{"formula": "Zr grain-boundary diffusion in fcc Al along the Σ5 (210)[001] symmetric tilt boundary", "xc": "r²SCAN", "remark": "this method missed its lab check; may depend on the cell's width", "minimum activation energy over directions, referenced to bulk diffusion [eV]": -0.34, "activation enthalpy of s·δ·D_gb relative to volume diffusion, lowest-energy direction [eV]": -0.94}